First-principles data

* uncovered (100) face of copper, surface Cu atom (bonded to 8 Cu, and to Si of the adsorbate; level with the adsorbate-free surface's top heavy atom; one of 2 alike) beside the adsorbed product of the step SiH2Cl2 → SiH2Cl* + Cl*, at a coverage of 0.99/nm²: r2SCAN+rVV10 (remark: the product may have lower forms) shortest Cu-Cu bond distance 2.46 Å, longest Cu–Cu bond 2.54 Å, distance from surface Cu to the bonded Si atom of the adsorbate 2.41 Å